| formula | symmetry | theory | d ln M/d ln V | bulk modulus B [GPa] |
|---|---|---|---|---|
| Co2ThAs2 | P4/nmm, #129 | r2SCAN | 2.05 | 157 |
| Ti3PdZn4 | P4/mmm | r2SCAN | 2.47 | 124 |
| Sn4NiCoY2 | Pm, #6 | r2SCAN | 2.46 | 80.4 |
| CuNi6W | P4/mmm, #123 | r2SCAN | 2.33 | 235 |